First-principles data

| compound | space group | theory | remark | E$_{form}$ [eV/atom] |
|---|---|---|---|---|
| Ta4 V5 | I4/mmm, tetragonal | LDA | doubtful: it includes the strain energy of another functional's geometry | 0.06 |
| Ag1 Sc1 Se4 Ti1 | Imma, orthorhombic | PBEsol | - | -1.08 |
| Ba3 Cu4 La1 | P4/mmm, tetragonal | PET-OMat-S (machine-learned potential) | - | 0.02 |
| As1 Ca1 Co2 P1 | I4mm, tetragonal | AM05 | doubtful: it includes the strain energy of another functional's geometry | -0.78 |
| Cu3 K1 Li1 Na1 P2 | R3m, rhombohedral | PET-MAD-S 1.6+D3(BJ) (machine-learned potential) | - | -0.43 |
| W3TaS2Se4Te2 | P3m1 | rev-vdW-DF2 | - | -0.55 |
| V8Co | I4/mmm | RPA@r²SCAN | - | -0.06 |
| NbRuCoAl | Pmmm | HSE06 | - | -0.58 |
| C3 N3 Nb2 W4 | P3m1, trigonal | r2SCAN | - | -0.46 |
| Ge1 In2 Se4 Sn1 | P2/m, monoclinic | WC | doubtful: it includes the strain energy of another functional's geometry | -0.41 |
| Hf2 Mn2 N1 | Cmmm, orthorhombic | optB86b-vdW | doubtful: it includes the strain energy of another functional's geometry | -0.69 |
| SnSi6C2Ge5 | R3m | PBEsol | - | 0.27 |
| Mo4 Ni1 Ta1 | Cmmm, orthorhombic | AM05 | doubtful: it includes the strain energy of another functional's geometry | 0.13 |
| Ge1 H6 Sr1 | R-3m, rhombohedral | RPA@r²SCAN | - | -0.04 |
| Mo1 Si2 Ti3 | Fmm2, orthorhombic | PET-MAD-S 1.6 (machine-learned potential) | - | -0.69 |
| B4 Mo1 | Immm, orthorhombic | PBEsol | - | -0.21 |
| Al1 In1 S2 | C2/m, monoclinic | PET-OMAD-S (machine-learned potential) | doubtful: it includes the strain energy of another functional's geometry | -0.79 |
| Ni2PdCuIn2 | P-6m2 | PET-OMat-S (machine-learned potential) | - | -0.06 |
| Bi2 S2 Te1 | I4/mmm, tetragonal | r2SCAN | - | -0.16 |
| Re1 S2 Se4 Ti2 | P3m1, trigonal | MACE-MPA-0 (machine-learned potential) | doubtful: it includes the strain energy of another functional's geometry | -0.75 |
| Bi1 Se1 Te1 Tl1 | P-6m2, hexagonal | r²SCAN+rVV10 | - | -0.41 |
| Ge1 Mg2 S6 Sn1 | R3, rhombohedral | r²SCAN+D3(BJ) | - | -0.92 |
| Al1 C2 Cr2 Zr1 | P6$_{3}$/mmc, hexagonal | PBEsol | - | -0.34 |
| Hg1 Mg1 Te3 Zn1 | Imm2, orthorhombic | HSE06 | - | -0.63 |